First-principles data

Formula  Case  Theory  Remark  Lowest formation energy plus long-range migration barrier (charge +1) [eV]
H interstitial in amorphous InGaZnO4  168-atom supercell, sample 7, EF at the CBM, referenced to ½H2  HSE06 (relaxed in HSE06)  a learned potential made the glass; the activation energy is too high, to judge by measurements  0.25